First-principles data

When S at the Σ9 (221)[1-10] symmetric tilt grain boundary in bcc Mo (one solute atom per 0.89 nm²) is calculated with r²SCAN (remark: not checked against measurements), the ΔE_seg,FS from substitutional bulk Mo, solute in as-cleaved position, negative if bound is -4.53 eV.